DFT results

Task: estimate the DFT (LDA) result for P42/nmc-phase ZrO<sub>2</sub> whose cation sites are 6.25% Ga and whose O sites are 1.56% vacant, the vacancies compensating the dopant (clamped to the polar phase's (111) plane at +3% biaxial strain, in its own lowest orientation, one quasi-random Zr30Ga2O63 cell) (remark: not checked against measurements; the tetragonal cell is distorted, and is tetragonal only on average).
Answer: shortest edge of the pseudocubic cell 5.074 Å, middle edge of the pseudocubic cell 5.079 Å and longest edge of the pseudocubic cell 5.191 Å

Task: estimate the DFT-r2SCAN result for monoclinic (P21/c) ZrO<sub>2</sub> with Gd on 12.5% and Ti on 6.25% of cation sites and compensating vacancies on 3.12% of O sites (stress-free, one quasi-random Zr26Gd4Ti2O62 cell) (remark: not checked against measurements).
Answer: shortest edge of the pseudocubic cell 5.202 Å, middle edge of the pseudocubic cell 5.253 Å and longest edge of the pseudocubic cell 5.332 Å

Q: What does DFT-r2SCAN give for vacancy-compensated Ga-doped ZrO<sub>2</sub> in the antipolar Pbca structure, 12.5% Ga on cation sites, 3.12% V_O on O sites (stress-free, one quasi-random Zr28Ga4O62 cell) (remark: not checked against measurements)?
A: The shortest edge of the pseudocubic cell is 5.031 Å, the middle edge of the pseudocubic cell is 5.080 Å and the longest edge of the pseudocubic cell is 5.220 Å.

Task: estimate the DFT-HSE06 result for Y-doped m-Hf<sub>0.5</sub>Zr<sub>0.5</sub>O<sub>2</sub> (P21/c), 18.8 cat% Y, with 4.69% compensating O vacancies (stress-free, one quasi-random Hf13Zr13Y6O61 cell) (remark: not checked against measurements).
Answer: shortest edge of the pseudocubic cell 5.206 Å, middle edge of the pseudocubic cell 5.215 Å and longest edge of the pseudocubic cell 5.346 Å

Task: estimate the r²SCAN+rVV10 result for non-polar orthorhombic (Pbcn) HfO2 with N on 9.38% of the anion sites and compensating vacancies on 4.69% of the O sites (stress-free, Hf32O55N6 cell) (remark: not checked against measurements).
Answer: shortest edge of the pseudocubic cell 4.991 Å, middle edge of the pseudocubic cell 5.216 Å and longest edge of the pseudocubic cell 5.633 Å

Task: estimate the r²SCAN+rVV10 result for Te-doped m-HfO<sub>2</sub> (P21/c), 12.5 cat% Te (stress-free, one quasi-random Hf28Te4O64 cell) (remark: not checked against measurements).
Answer: shortest edge of the pseudocubic cell 5.142 Å, middle edge of the pseudocubic cell 5.178 Å and longest edge of the pseudocubic cell 5.346 Å

Task: estimate the DFT-r2SCAN result for ZrO<sub>2</sub>:Al (Pca2₁, 6.25% cation-site substitution, 1.56% of O sites vacant for charge balance) (clamped to the polar phase's (001) plane at 0% biaxial strain, in its own lowest orientation, one quasi-random Zr30Al2O63 cell) (remark: not checked against measurements).
Answer: shortest edge of the pseudocubic cell 5.054 Å, middle edge of the pseudocubic cell 5.082 Å and longest edge of the pseudocubic cell 5.276 Å

Q: What does DFT-HSE06 give for monoclinic (P21/c) Hf0.5Zr0.5O2 with Sb on 6.25% of the cation sites and compensating vacancies on 1.56% of the O sites (stress-free, one quasi-random Hf15Zr15Sb2O63 cell) (remark: not checked against measurements)?
A: The shortest edge of the pseudocubic cell is 5.151 Å, the middle edge of the pseudocubic cell is 5.213 Å and the longest edge of the pseudocubic cell is 5.326 Å.

Task: estimate the DFT-PBEsol result for tetragonal ZrO<sub>2</sub> (P42/nmc) whose O sites are 1.56% vacant, uncompensated (clamped to the polar phase's (111) plane at 0% biaxial strain, in its own lowest orientation, Zr32O63 cell) (remark: not checked against measurements).
Answer: shortest edge of the pseudocubic cell 5.067 Å, middle edge of the pseudocubic cell 5.068 Å and longest edge of the pseudocubic cell 5.186 Å

Task: estimate the DFT-PBEsol result for tetragonal (P42/nmc) HfO<sub>2</sub> co-doped with Al on 12.5% and Ge on 6.25% of the cation sites, with compensating vacancies on 3.12% of the O sites (stress-free, one quasi-random Hf26Al4Ge2O62 cell) (remark: not checked against measurements; the tetragonal cell is distorted, and is tetragonal only on average).
Answer: shortest edge of the pseudocubic cell 5.002 Å, middle edge of the pseudocubic cell 5.023 Å and longest edge of the pseudocubic cell 5.141 Å

Task: estimate the DFT-HSE06 result for gadolinium and niobium co-doped tetragonal-phase Hf<sub>0.5</sub>Zr<sub>0.5</sub>O<sub>2</sub> (P42/nmc), at 12.5% and 12.5% of cation sites, respectively (stress-free, one quasi-random Hf12Zr12Gd4Nb4O64 cell) (remark: not checked against measurements; the tetragonal cell is distorted, and is tetragonal only on average).
Answer: shortest edge of the pseudocubic cell 5.113 Å, middle edge of the pseudocubic cell 5.126 Å and longest edge of the pseudocubic cell 5.207 Å

Q: What does DFT-PBEsol give for Te:ZrO<sub>2</sub> in the antipolar Pbca phase, 6.25 cation% Te (stress-free, one quasi-random Zr30Te2O64 cell) (remark: not checked against measurements)?
A: The shortest edge of the pseudocubic cell is 5.040 Å, the middle edge of the pseudocubic cell is 5.092 Å and the longest edge of the pseudocubic cell is 5.262 Å.

Q: What does DFT-r2SCAN give for vacancy-compensated Al-doped Hf<sub>0.5</sub>Zr<sub>0.5</sub>O<sub>2</sub> in the antipolar Pbca structure, 6.25% Al on cation sites, 1.56% V_O on O sites (clamped to the polar phase's (001) plane at +2% biaxial strain, in its own lowest orientation, one quasi-random Hf15Zr15Al2O63 cell) (remark: not checked against measurements)?
A: The shortest edge of the pseudocubic cell is 4.931 Å, the middle edge of the pseudocubic cell is 5.131 Å and the longest edge of the pseudocubic cell is 5.366 Å.

Q: What does DFT (LDA) give for antipolar orthorhombic (Pbca) HfO2 with Cd on 3.12% of the cation sites and compensating vacancies on 1.56% of the O sites (stress-free, one quasi-random Hf31CdO63 cell) (remark: not checked against measurements)?
A: The shortest edge of the pseudocubic cell is 4.949 Å, the middle edge of the pseudocubic cell is 5.020 Å and the longest edge of the pseudocubic cell is 5.180 Å.

Task: estimate the DFT (LDA) result for the tetragonal polymorph of HfO<sub>2</sub> (P42/nmc) (clamped to the polar phase's (101) plane at +3% biaxial strain, in its own lowest orientation) (remark: not checked against measurements; the tetragonal cell is distorted, and is tetragonal only on average).
Answer: shortest edge of the pseudocubic cell 4.997 Å, middle edge of the pseudocubic cell 5.127 Å and longest edge of the pseudocubic cell 5.128 Å

Q: What does DFT-r2SCAN give for vacancy-compensated Sc-doped ZrO<sub>2</sub> in the antipolar Pbca structure, 18.8% Sc on cation sites, 4.69% V_O on O sites (stress-free, one quasi-random Zr26Sc6O61 cell) (remark: not checked against measurements)?
A: The shortest edge of the pseudocubic cell is 5.073 Å, the middle edge of the pseudocubic cell is 5.108 Å and the longest edge of the pseudocubic cell is 5.187 Å.

Q: What does r²SCAN+rVV10 give for tetragonal (P42/nmc) Hf0.5Zr0.5O2 with La on 12.5% of the cation sites and compensating vacancies on 3.12% of the O sites (clamped to the polar phase's (111) plane at +2% biaxial strain, in its own lowest orientation, one quasi-random Hf14Zr14La4O62 cell) (remark: not checked against measurements; the tetragonal cell is distorted, and is tetragonal only on average)?
A: The shortest edge of the pseudocubic cell is 5.203 Å, the middle edge of the pseudocubic cell is 5.206 Å and the longest edge of the pseudocubic cell is 5.211 Å.

Q: What does DFT-r2SCAN give for La-doped m-HfO<sub>2</sub> (P21/c), 12.5 cat% La, with 3.12% compensating O vacancies (clamped to the polar phase's (111) plane at +2% biaxial strain, in its own lowest orientation, one quasi-random Hf28La4O62 cell) (remark: not checked against measurements)?
A: The shortest edge of the pseudocubic cell is 5.057 Å, the middle edge of the pseudocubic cell is 5.205 Å and the longest edge of the pseudocubic cell is 5.350 Å.

Task: estimate the DFT (LDA) result for antipolar orthorhombic (Pbca) HfO2 with Ni on 9.38% of the cation sites and compensating vacancies on 4.69% of the O sites (stress-free, one quasi-random Hf29Ni3O61 cell) (remark: not checked against measurements; an electronic state is unsure).
Answer: shortest edge of the pseudocubic cell 4.953 Å, middle edge of the pseudocubic cell 5.011 Å and longest edge of the pseudocubic cell 5.123 Å

Task: estimate the DFT-r2SCAN result for t-phase (P42/nmc) ZrO<sub>2</sub> with Y dopants on 6.25% of cation sites and both compensating (1.56%) and uncompensated (1.56%) vacancies on the O sublattice (stress-free, one quasi-random Zr30Y2O62 cell) (remark: not checked against measurements).
Answer: shortest edge of the pseudocubic cell 5.105 Å, middle edge of the pseudocubic cell 5.114 Å and longest edge of the pseudocubic cell 5.200 Å

Q: What does DFT-r2SCAN give for orthorhombic Pbca (antipolar) HfO<sub>2</sub> doped with Sc at a 6.25% cation-site fraction and O-deficient through 1.56% compensating and 1.56% uncompensated O-site vacancies (stress-free, one quasi-random Hf30Sc2O62 cell) (remark: not checked against measurements)?
A: The shortest edge of the pseudocubic cell is 5.007 Å, the middle edge of the pseudocubic cell is 5.063 Å and the longest edge of the pseudocubic cell is 5.222 Å.

Q: What does DFT (LDA) give for P42/nmc-phase Hf<sub>0.5</sub>Zr<sub>0.5</sub>O<sub>2</sub> whose cation sites are 12.5% Sc and whose O sites are 3.12% vacant, the vacancies compensating the dopant (clamped to the polar phase's (111) plane at 0% biaxial strain, in its own lowest orientation, one quasi-random Hf14Zr14Sc4O62 cell) (remark: not checked against measurements)?
A: The shortest edge of the pseudocubic cell is 5.014 Å, the middle edge of the pseudocubic cell is 5.015 Å and the longest edge of the pseudocubic cell is 5.076 Å.

Q: What does DFT (LDA) give for Gd,Nb co-doped antipolar orthorhombic Pbca ZrO<sub>2</sub> with 12.5% Gd and 12.5% Nb on the cation sites (stress-free, one quasi-random Zr24Gd4Nb4O64 cell) (remark: not checked against measurements)?
A: The shortest edge of the pseudocubic cell is 5.009 Å, the middle edge of the pseudocubic cell is 5.056 Å and the longest edge of the pseudocubic cell is 5.223 Å.

Q: What does r²SCAN+rVV10 give for monoclinic (P21/c) Hf<sub>0.5</sub>Zr<sub>0.5</sub>O<sub>2</sub> with Gd on 6.25% and Ge on 3.12% of cation sites and compensating vacancies on 1.56% of O sites (stress-free, one quasi-random Zr15Hf14Gd2GeO63 cell) (remark: not checked against measurements)?
A: The shortest edge of the pseudocubic cell is 5.147 Å, the middle edge of the pseudocubic cell is 5.217 Å and the longest edge of the pseudocubic cell is 5.299 Å.

Q: What does DFT-PBEsol give for tetragonal (P42/nmc) Hf0.5Zr0.5O2 with Ge on 3.12% of the cation sites and Ti on 3.12% of the cation sites (stress-free, one quasi-random Hf15Zr15GeTiO64 cell) (remark: not checked against measurements)?
A: The shortest edge of the pseudocubic cell is 5.048 Å, the middle edge of the pseudocubic cell is 5.051 Å and the longest edge of the pseudocubic cell is 5.185 Å.

Q: What does DFT (LDA) give for monoclinic (P21/c) ZrO2 with Sr on 3.12% of the cation sites and Ta on 6.25% of the cation sites (stress-free, one quasi-random Zr29Ta2SrO64 cell) (remark: not checked against measurements)?
A: The shortest edge of the pseudocubic cell is 5.088 Å, the middle edge of the pseudocubic cell is 5.188 Å and the longest edge of the pseudocubic cell is 5.235 Å.

Task: estimate the DFT-HSE06 result for monoclinic (P21/c) Hf0.5Zr0.5O2 with Ca on 6.25% of the cation sites and compensating vacancies on 3.12% of the O sites (stress-free, one quasi-random Hf15Zr15Ca2O62 cell) (remark: not checked against measurements).
Answer: shortest edge of the pseudocubic cell 5.152 Å, middle edge of the pseudocubic cell 5.207 Å and longest edge of the pseudocubic cell 5.321 Å

Q: What does DFT (LDA) give for vacancy-compensated Ba-doped HfO<sub>2</sub> in the antipolar Pbca structure, 3.12% Ba on cation sites, 1.56% V_O on O sites (clamped to the polar phase's (111) plane at +3% biaxial strain, in its own lowest orientation, one quasi-random Hf31BaO63 cell) (remark: not checked against measurements)?
A: The shortest edge of the pseudocubic cell is 5.042 Å, the middle edge of the pseudocubic cell is 5.086 Å and the longest edge of the pseudocubic cell is 5.262 Å.

Q: What does DFT-PBEsol give for Ge-doped antipolar o-Hf<sub>0.5</sub>Zr<sub>0.5</sub>O<sub>2</sub> (Pbca) with Ge on 6.25% of cation sites and 1.56% of O sites vacant without charge compensation (stress-free, one quasi-random Hf15Zr15Ge2O63 cell) (remark: not checked against measurements)?
A: The shortest edge of the pseudocubic cell is 5.004 Å, the middle edge of the pseudocubic cell is 5.062 Å and the longest edge of the pseudocubic cell is 5.223 Å.

Q: What does r²SCAN+rVV10 give for vacancy-compensated Sc-doped ZrO<sub>2</sub> in the antipolar Pbca structure, 6.25% Sc on cation sites, 1.56% V_O on O sites (clamped to the polar phase's (111) plane at 0% biaxial strain, in its own lowest orientation, one quasi-random Zr30Sc2O63 cell) (remark: not checked against measurements)?
A: The shortest edge of the pseudocubic cell is 5.036 Å, the middle edge of the pseudocubic cell is 5.104 Å and the longest edge of the pseudocubic cell is 5.251 Å.

Task: estimate the DFT-r2SCAN result for La-doped m-Hf<sub>0.5</sub>Zr<sub>0.5</sub>O<sub>2</sub> (P21/c), 6.25 cat% La, with 1.56% compensating O vacancies (clamped to the polar phase's (111) plane at +3% biaxial strain, in its own lowest orientation, one quasi-random Hf15Zr15La2O63 cell) (remark: not checked against measurements).
Answer: shortest edge of the pseudocubic cell 5.034 Å, middle edge of the pseudocubic cell 5.201 Å and longest edge of the pseudocubic cell 5.372 Å

Task: estimate the DFT-PBEsol result for P42/nmc-phase HfO<sub>2</sub> whose cation sites are 6.25% Y and whose O sites are 1.56% vacant, the vacancies compensating the dopant (clamped to the polar phase's (001) plane at +3% biaxial strain, in its own lowest orientation, one quasi-random Hf30Y2O63 cell) (remark: not checked against measurements; the tetragonal cell is distorted, and is tetragonal only on average).
Answer: shortest edge of the pseudocubic cell 5.056 Å, middle edge of the pseudocubic cell 5.184 Å and longest edge of the pseudocubic cell 5.398 Å